Calculated properties

- La3Sb5O12 (space group I-43m, cubic): DFT-r2SCAN cell volume per atom 17.5 Å3/atom